At the LAK on r2SCAN geometries level, an O atom (bonded to 1 In and 2 Ga; 2.70 Å from the defect) at an O vacancy (charge +2; the missing O was bonded to 1 In and 2 Ga; nearest metals Ga at 2.3 Å, Ga at 2.4 Å, In at 2.4 Å, Ga at 3.1 Å and Ga at 3.1 Å) in amorphous In-Ga mixed oxide with a molar In-to-Ga ratio of 2:1 (remark: such values missed their lab check; a learned potential made the glass; the structure isn't a minimum in HSE06; includes a lasting rearrangement of the glass) shows a quadrupole coupling C_Q of ¹⁷O of 4.14 MHz.

According to LAK on r2SCAN geometries, an O atom (bonded to 3 Ga; 3.90 Å from the defect) at interstitial H (charge -1; as a hydroxyl; nearest metals Ga at 2.4 Å, Ga at 2.6 Å, Ga at 2.7 Å, Ga at 2.8 Å and Ga at 2.9 Å) in non-crystalline Ga<sub>2</sub>O<sub>3</sub> (remark: such values missed their lab check; a learned potential made the glass; metals trap two of the electrons, and in HSE06 such forms are almost never as stable as charge +1; includes a lasting rearrangement of the glass) has a quadrupole coupling C_Q of ¹⁷O of 4.72 MHz.

At the r²SCAN level, an O atom (bonded to 2 In and 1 Zn; 3.05 Å from the defect) at interstitial H (charge +1; as a hydroxyl; nearest metals Zn at 2.3 Å, Zn at 2.4 Å, In at 2.6 Å, Zn at 2.7 Å and Ga at 2.9 Å) in low-density a-InGaZnO<sub>4</sub> (ρ = 4.75 g/cm³) (remark: such values missed their lab check; a learned potential made the glass) shows a quadrupole coupling C_Q of ¹⁷O of 5.21 MHz and a field-gradient asymmetry η of 0.10.

At the r²SCAN level, an O atom (bonded to 1 In, 1 Ga and 2 Zn at 1.89 to 2.19 Å) in amorphous oxide with a metal composition of In:Ga:Zn = 2:1:2 (defect-free, melt-quenched sample 4) (remark: such values missed their lab check; a learned potential made the glass) shows a quadrupole coupling C_Q of ¹⁷O of 3.36 MHz and a field-gradient asymmetry η of 0.87.

According to r²SCAN, an O atom (bonded to 2 In and 2 Zn; 2.85 Å from the defect) (the higher in coupling of 2 such) at an O vacancy holding two H (charge 0; as two H on metals; the missing O was bonded to 4 In; nearest metals In at 2.3 Å, In at 2.6 Å, In at 2.6 Å, In at 2.8 Å and Zn at 3.0 Å) in amorphous In-Zn mixed oxide with a molar In-to-Zn ratio of 1:2 (remark: such values missed their lab check; a learned potential made the glass) has a quadrupole coupling C_Q of ¹⁷O of 2.95 MHz and a field-gradient asymmetry η of 0.01.

At the HSE06 on r2SCAN geometries level, an O atom (bonded to 2 In and 1 Ga; 2.41 Å from the defect) at an O vacancy holding one H (charge +1; as H on metal; the missing O was bonded to 3 In; nearest metals In at 2.0 Å, In at 2.1 Å, In at 2.5 Å, Ga at 3.2 Å and In at 3.5 Å) in amorphous In-Ga mixed oxide with a molar In-to-Ga ratio of 1:1 (remark: such values missed their lab check; a learned potential made the glass) shows a quadrupole coupling C_Q of ¹⁷O of 6.34 MHz.

According to r2SCAN with semicore states, an O atom (bonded to 3 In and 1 Ga at 2.00 to 2.46 Å) in amorphous oxide with a metal composition of In:Ga:Zn = 2:2:1 (defect-free, melt-quenched sample 2) (remark: such values missed their lab check; a learned potential made the glass) has a quadrupole coupling C_Q of ¹⁷O of 3.00 MHz.

According to LAK on r2SCAN geometries, an O atom (bonded to 2 In, 1 Ga and 1 Zn; 3.90 Å from the defect) at interstitial H (charge -1; as a hydroxyl; nearest metals Zn at 2.3 Å, Ga at 2.5 Å, In at 2.7 Å, In at 2.7 Å and In at 2.7 Å) in amorphous oxide with a metal composition of In:Ga:Zn = 3:2:1 (remark: such values missed their lab check; a learned potential made the glass; it may ionize in a larger cell; metals trap two of the electrons, and in HSE06 such forms are almost never as stable as charge +1; includes a lasting rearrangement of the glass; the sign means little, as η is near 1) has a quadrupole coupling C_Q of ¹⁷O of -1.14 MHz.

According to LAK on r2SCAN geometries, an O atom (bonded to 4 Zn at 1.92 to 2.03 Å) in amorphous oxide with a metal composition of In:Ga:Zn = 5:1:3 (defect-free, melt-quenched sample 4) (remark: such values missed their lab check; a learned potential made the glass) has a quadrupole coupling C_Q of ¹⁷O of 1.60 MHz.

According to LAK on r2SCAN geometries, an O atom (bonded to 4 In at 2.10 to 2.22 Å) in amorphous In-Zn mixed oxide with a molar In-to-Zn ratio of 1:1 (defect-free, melt-quenched sample 1) (remark: such values missed their lab check; a learned potential made the glass) has a quadrupole coupling C_Q of ¹⁷O of -1.52 MHz.

At the r²SCAN level, an O atom (neighbours In at 2.11 Å (which has 5 O), Ga at 2.12 Å (5 O), Zn at 2.18 Å (5 O), In at 2.24 Å (3 O); 2.36 Å from the defect) at an O vacancy holding one H (charge -1; as H on metal; the missing O was bonded to 2 In, 1 Ga and 1 Zn; nearest metals In at 2.0 Å, In at 2.2 Å, Ga at 2.2 Å, Zn at 2.3 Å and Ga at 3.5 Å) in amorphous oxide with a metal composition of In:Ga:Zn = 1:3:2 (remark: such values missed their lab check; a learned potential made the glass; metals trap two of the electrons, and in HSE06 such forms are almost never as stable as charge +1) shows a quadrupole coupling C_Q of ¹⁷O of -3.04 MHz and a field-gradient asymmetry η of 0.55.

At the LAK on r2SCAN geometries level, an O atom (of a hydroxyl; neighbours Zn at 1.97 Å (which has 4 O), Zn at 2.18 Å (4 O), In at 2.20 Å (6 O); H at 0.974 Å; 0.97 Å from the defect) at interstitial H (charge -1; as a hydroxyl; nearest metals Zn at 2.5 Å, Zn at 2.6 Å, In at 2.7 Å, Ga at 3.0 Å and Zn at 3.0 Å) in amorphous oxide with a metal composition of In:Ga:Zn = 1:3:6 (remark: such values missed their lab check; a learned potential made the glass; it may ionize in a larger cell; metals trap two of the electrons, and in HSE06 such forms are almost never as stable as charge +1; includes a lasting rearrangement of the glass) shows a quadrupole coupling C_Q of ¹⁷O of -6.55 MHz and a field-gradient asymmetry η of 0.64.

According to r²SCAN, an O atom (bonded to 2 In and 1 Ga; 2.92 Å from the defect) at an O vacancy (charge 0; the missing O was bonded to 3 In; nearest metals In at 1.6 Å, In at 2.0 Å, In at 2.2 Å, Ga at 3.0 Å and Zn at 3.2 Å) in amorphous oxide with a metal composition of In:Ga:Zn = 4:2:3 (remark: such values missed their lab check; a learned potential made the glass) has a quadrupole coupling C_Q of ¹⁷O of 4.22 MHz and a field-gradient asymmetry η of 0.83.

At the LAK on r2SCAN geometries level, an O atom (bonded to 2 In and 2 Zn; 3.19 Å from the defect) at an O vacancy holding two H (charge 0; as two H on metals; the missing O was bonded to 2 In, 1 Ga and 1 Zn; nearest metals In at 1.8 Å, Ga at 2.1 Å, Zn at 2.4 Å, In at 2.4 Å and In at 3.4 Å) in amorphous In-Ga-Zn oxide (In:Ga:Zn = 2:3:1) (remark: such values missed their lab check; a learned potential made the glass) shows a quadrupole coupling C_Q of ¹⁷O of 1.43 MHz.

According to LAK on r2SCAN geometries, an O atom (bonded to 4 Zn; to 3 Zn without the defect; 2.50 Å from the defect) at interstitial H (charge -1; as H on metal; nearest metals Zn at 1.7 Å, In at 1.9 Å, Zn at 2.5 Å, In at 2.9 Å and Zn at 3.2 Å) in amorphous oxide with a metal composition of In:Ga:Zn = 1:1:4 (remark: such values missed their lab check; a learned potential made the glass; usually not the lowest form at this charge) has a quadrupole coupling C_Q of ¹⁷O of 3.55 MHz.

According to r²SCAN, an O atom (bonded to 1 Ga and 2 Zn; 2.37 Å from the defect) at interstitial H (charge -1; as H on metal; nearest metals In at 1.7 Å, Zn at 2.3 Å, Ga at 3.0 Å, In at 3.4 Å and In at 3.4 Å) in amorphous oxide with a metal composition of In:Ga:Zn = 2:1:1 (remark: such values missed their lab check; a learned potential made the glass; usually not the lowest form at this charge) has a quadrupole coupling C_Q of ¹⁷O of 6.33 MHz and a field-gradient asymmetry η of 0.27.

According to LAK on r2SCAN geometries, an O atom (bonded to 1 In and 3 Zn; 2.75 Å from the defect) at interstitial H (charge -1; as H on metal; nearest metals Zn at 1.7 Å, Zn at 1.8 Å, In at 2.6 Å, In at 2.9 Å and Ga at 3.0 Å) in amorphous oxide with a metal composition of In:Ga:Zn = 5:1:6 (remark: such values missed their lab check; a learned potential made the glass; usually not the lowest form at this charge; the sign means little, as η is near 1) has a quadrupole coupling C_Q of ¹⁷O of -2.44 MHz.

According to r²SCAN, an O atom (bonded to 1 In, 1 Ga and 1 Zn; 3.50 Å from the defect) at an O vacancy (charge +2; the missing O was bonded to 3 In; nearest metals In at 2.3 Å, In at 2.5 Å, In at 2.7 Å, Ga at 3.3 Å and Ga at 3.9 Å) in amorphous In-Ga-Zn oxide (In:Ga:Zn = 1:2:1) (remark: such values missed their lab check; a learned potential made the glass) has a quadrupole coupling C_Q of ¹⁷O of 4.61 MHz and a field-gradient asymmetry η of 0.80.

According to LAK on r2SCAN geometries, an O atom (bonded to 4 In; 3.67 Å from the defect) at interstitial H (charge -1; as a hydroxyl; nearest metals In at 2.7 Å, In at 2.9 Å, In at 2.9 Å, In at 3.0 Å and In at 3.2 Å) in non-crystalline In<sub>2</sub>O<sub>3</sub> (remark: such values missed their lab check; a learned potential made the glass; the structure isn't a minimum in HSE06; it may ionize in a larger cell; metals trap two of the electrons, and in HSE06 such forms are almost never as stable as charge +1; includes a lasting rearrangement of the glass) has a quadrupole coupling C_Q of ¹⁷O of -1.50 MHz.